Q: What does MACE-MPA-0+D3(BJ) (machine-learned potential) give for ZrGeO4 (P-421m)?
A: The ΔHf is -2.62 eV/atom.